Calculated properties

[rev-vdW-DF2] adlayer of chd on Ru(0001), 1.59 nm² cell, chd: 1,3-cyclohexadiene (remark: lies above a mixture of thinner and denser layers in rev-vdW-DF2): φ (coverage 3.1 nm⁻²) = 3.46 eV, average net Bader charge on each adsorbate at 3.1 nm^-2 = -0.41 e
[harmonic transition-state theory on r2SCAN+rVV10//rev-vdW-DF2] decomposition of chemisorbed or physisorbed CH3N(C)CH2CH2NC to surface-bound CH3N(C)CH2CHNC and H on Al/Co-terminated CoAl(110) (remark: the same calculation in rev-vdW-DF2 missed its lab check on barriers; the slab's lower magnetic state isn't used): log10 k_f(200 °C) in s⁻¹ = 0.1, log10 k_f(300 °C) in s⁻¹ = 2.4, log10 k_f(400 °C) in s⁻¹ = 4.1, log10(k_rev/s⁻¹) at 300 °C, per site at unit coverages = 1.4
[DD-PBE0 on HSE06 geometries] α-quartz silicon dioxide, substitutional gallium impurity at the silicon site, charge 0, spin 1/2, about C1 symmetry, nucleus: Si with 4 O at 1.60 to 1.62 Å, 4.06 Å from the atom with the most spin (remark: HSE06, which gave the structure, may spread the hole too far): N↑ − N↓ in the atom's Voronoi cell = 0.000 electrons
[r2SCAN ΔSCF on r2SCAN+rVV10 geometries] Ir(111) surface with a 1/4 ML (2×2) oxygen overlayer in fcc hollow sites, O atom (bonded to 3 Ir of the surface) of adsorbed atomic O, coverage 0.98 per nm²: oxygen 1s electron binding energy below the Fermi level after calibration against a single experimental peak = 530.07 eV
[DFT-LDA] perovskite-type SrTiO3 in which carbon replaces 1 of the titanium atoms in 8 formula units, stress-free, space group P1, pseudocubic axes a ≤ b ≤ c (remark: the same calculation in PBEsol on the r2SCAN+rVV10 structure missed its lab check): a-axis high-frequency permittivity ε_∞ = 5.44, high-frequency dielectric constant along b = 5.51, ε_∞ along c = 5.49
[RPBE//rev-vdW-DF2] surface reaction Ti(C2H4)F3(a) → TiF3(a) + C2H4(a) over Al-terminated TiAl(110) (γ phase) (remark: the top lies below the separated reactants or products): activation energy from the adsorbed reactant = 0.79 eV
[RPBE//rev-vdW-DF2] decomposition of chemisorbed or physisorbed AlFI3 to surface-bound AlI3 and F on Al/Ir-terminated IrAl(110) (remark: this method puts whole depositions too far uphill; a bond is so stretched that an adsorbate may be little more than its pieces): reaction energy E_rxn, non-interacting separate adsorbates = 0.63 eV
[r2SCAN+rVV10] H-covered Si(001)-2×1 with unrebonded SB steps, reaction Cl(g) + H* → HCl(g) (abstraction by a radical) at a surface Si atom at a step's edge, 4.73 nm² cell (remark: an electron probably moves on adsorption; other bonds change too; the surface has already gained unpaired spins): ZPE contribution to the surface reaction barrier E_a, referenced to the adsorbed reactant = -0.09 eV, ΔE_ZPE of adsorption, prior to reaction = 0.04 eV
[r2SCAN+rVV10] pristine am-InGaZnO4 surface, surface In atom (bonded to 4 O, and to C of the adsorbate; 1.1 Å below the adsorbate-free surface's top heavy atom) beside intact adsorbed AlMe3, coverage 0.86 per nm² (remark: one small patch, and a learned potential made the glass; at best metastable, as a reacted form is lower): smallest bond length d(In–O) = 1.98 Å, longest In–O bond = 2.41 Å, distance from surface In to the bonded C atom of the adsorbate = 2.45 Å
[RPBE] the antiphase boundary on (1 2 1) with displacement vector 1/2[1 -1 1] in CsCl-type NiAl (remark: not checked against measurements): excess energy per unit area of the APB = 0.716 J m⁻²
[optB88-vdW//rev-vdW-DF2] Co(tmeda)Cl2 adsorbed on Co/Si-terminated CoSi(100) precovered with 16.6 Si per nm², 1.56 nm² cell, tmeda: tetramethylethylenediamine (remark: the same calculation in rev-vdW-DF2 missed its lab check on clean surfaces; the surface itself rearranges; the layer rearranges into a lower form than its reference; an adsorbed state may be short-lived): surface binding energy of the adsorbate, E_b (negative if bound) = -3.04 eV
[CCSD(T)//ωB97X-D3(BJ)] dissociation of an isolated MoF2Cl3 molecule into MoFCl3 and F⁻ upon capture of a free electron (remark: not checked against measurements; some of this molecule's thresholds have a large triples correction): thermochemical threshold at 0 K = 0.18 eV
[ωB97M-V/SMD//B3LYP-D4 with no outer waters] binding of Cl⁻ to [Co(H2O)6]²⁺ in aqueous solution to form [CoCl(H2O)5]⁺ and H2O (remark: this method missed its lab check; the method's mean absolute error on like measurements is 8.1 log units): base-10 logarithm of the binding constant K at 25 °C = 7.4, ΔG° of reaction at 25 °C = -42.3 kJ mol⁻¹
[transition-state theory on r2SCAN+rVV10 (no better than guessing on published processes)] clean ruthenium (0001) versus OH-terminated amorphous SiO2 (4.1 OH/nm²), initial uptake of MoCl5 after the inhibitor aniline (100 Pa; a full layer wherever it stays), precursor at 10 Pa (remark: this method missed its lab check on sticking probabilities; first steps on ideal surfaces, not a film's selectivity; one patch of a glass that a learned potential made; the slab has a lower form; this approach missed its lab check on selectivity; uptake on Ru(0001) may be too high; uptake on SiO2 may be too low): log10(R_Ru(0001)/R_SiO2) for uptake at 250 °C = 1.0, log10(R_Ru(0001)/R_SiO2) for uptake at 400 °C = 1.8, log10(R_Ru(0001)/R_SiO2) for uptake at 550 °C = 2.2
[DD-RSH-CAM] diamond (carbon), palladium on a lattice site: nearest-neighbor Pd-C distance (charge state +2) = 1.83 Å, displacement of Pd from the lattice site in charge state +2 = 0.03 Å, nearest-neighbor Pd-C distance (charge state +1) = 1.84 Å, displacement of Pd from the lattice site in charge state +1 = 0.10 Å, nearest-neighbor Pd-C distance (charge state 0) = 1.81 Å, displacement of Pd from the lattice site in charge state 0 = 0.24 Å
[r2SCAN+rVV10] shorted ferroelectric capacitor with P4mm BaTiO3(001) meeting the terminal Ru plane of RuAl(001) at both interfaces, 16 cation planes thick, ending in TiO2 below and BaO above, CsCl-type RuAl strained to fit the film, abrupt single-domain model, polarized away from the top interface, planes counted from the interface that the polarization points away from (remark: not checked against measurements; the electrode is strained by up to 5.9%): average atoms-in-molecules (AIM) charge per cation in cation layer 7 = 1.56 e, average atoms-in-molecules (AIM) charge per cation in cation layer 8 = 2.29 e, average atoms-in-molecules (AIM) charge per cation in cation layer 9 = 1.56 e, average atoms-in-molecules (AIM) charge per cation in cation layer 10 = 2.29 e, average atoms-in-molecules (AIM) charge per cation in cation layer 11 = 1.56 e, average atoms-in-molecules (AIM) charge per cation in cation layer 12 = 2.29 e
[HSE] 3C-silicon carbide, complex of a substitutional boron impurity at the carbon site and a hydrogen interstitial, in its lowest form at each charge (remark: not checked against measurements): lowest principal value of the elastic dipole tensor for q = +1, E_F = E_VBM (positive = expansive) = 3.9 eV, intermediate principal value of the force dipole tensor (elastic dipole, positive for dilation of the crystal) in the +1 charge state, E_F at the valence band top = 8.3 eV, elastic dipole tensor, max. principal value (q = +1, E_F at VBM, > 0 for expansion) = 14.1 eV
[LC-ωPBE-D3(BJ)/SMD//B3LYP-D4] Si–Cl bond rupture in liquid water by H2O attack on SiH2(SiH3)–Cl (a model cluster for halogen-etched Si), 3 further explicit waters, in pure water, associative path (remark: this method missed its lab check; the change with temperature is unreliable; rough, as its top isn't a saddle): log10 of the pseudo-first-order Eyring rate constant per bond in s⁻¹ at 80 °C in pure water = 8.3, log10 of the pseudo-first-order Eyring rate constant per bond in s⁻¹ at 160 °C in pure water = 7.8
[LAK on r2SCAN geometries] Si3Ge (P-4m2) with Bi on 6.25% of the Ge sites (7.5×10²⁰ cm⁻³), ordered alloy, periodic array of neutral dopants, at the undoped r2SCAN lattice, no spin-orbit coupling (remark: not checked against measurements): root-mean-square matrix element for electron scattering by dopants, multiplied by the cell volume, at wavevector transfer 0.57 Å⁻¹ and 0.21 eV from the band edge = 57 eV Å³
[ωB97M-V without VV10//ωB97X-D3(BJ)] gaseous SnMeI2, name: diiodo(methyl)tin (remark: not checked against measurements): mean static electronic polarizability volume α′ = 19.7 Å^3
[r2SCAN-D4/SMD//B3LYP-D4] Si–Si hydrolysis of Si(SiH3)2(OH)-SiH3 (silicon cluster model, aqueous, NH3-assisted), 3 further explicit waters, etchant at 1 mol/L, associative path (remark: this method missed its lab check; the change with temperature is unreliable; rough, as its top isn't a saddle): log10 of the reaction rate per bond in 1/s from the Eyring equation at 80 °C with 1 M etchant = -0.6
[scalar-relativistic ωB97M-V] isolated neutral Zn–Hf diatomic system, lowest electronic state found, classical scattering by the repulsive part of the potential, by centre-of-mass energy (remark: not checked against measurements): elastic momentum-transfer cross section Q_m at 100 eV = 4.35 Å², elastic momentum-transfer cross section Q_m at 300 eV = 2.77 Å², elastic momentum-transfer cross section Q_m at 1000 eV = 1.59 Å², elastic momentum-transfer cross section Q_m at 3000 eV = 0.897 Å²
[a collision-limit estimate on r2SCAN-D4//PBE0-D3(BJ)] the gas-phase reaction WF4Cl2 → WF4Cl + Cl (remark: not checked against measurements): log10 of the upper-bound first-order rate constant (s⁻¹) in the high-pressure limit at 200 °C = -17.7, log10 of the upper-bound first-order rate constant (s⁻¹) in the high-pressure limit at 300 °C = -11.5, log10 of the upper-bound first-order rate constant (s⁻¹) in the high-pressure limit at 400 °C = -7.1
[DD-PBE0] molecule of O2 occupying an interstice in an amorphous oxide of In and Zn in the atomic ratio 5:1, at a site beside a void where it rests at charge 0 as a triplet O2 molecule, with O bonded to no metal, and O bonded to In at 2.46 Å, Fermi level at the conduction band minimum, against O2 gas (remark: a learned potential made the glass; not checked against measurements, and a related check on crystals missed; without dispersion; one site in one model): charged-state formation energy (q = 0) = 0.99 eV, charged-state formation energy (q = -1) = 0.17 eV, charged-state formation energy (q = -2) = -0.08 eV